Simulation summary

r2SCAN with half a core hole run on amorphous InGaZnO₄ with a low mass density of 4.75 g cm⁻³, O atom (of a hydroxyl; neighbours In at 2.20 Å (which has 4 O), In at 2.25 Å (5 O), In at 2.34 Å (6 O); H at 0.972 Å; 0.97 Å from the defect) at interstitial H (charge +1; as a hydroxyl; nearest metals In at 2.5 Å, In at 2.6 Å, In at 2.7 Å, Zn at 2.9 Å and Ga at 3.2 Å), 1 eV broadening, energy scale calibrated to ZnO's measured peak (remark: such values missed their lab check; a learned potential made the glass) finished: rising-edge energy at 0.25 Mb in the O K-edge absorption spectrum = 533.33 eV, O K-edge XAS centroid (528–548 eV) = 539.76 eV, O K-edge XANES peak energy (peak 1 of 2) = 535.8 eV, energy position of oxygen K-edge XANES peak 2 of 2 = 538.4 eV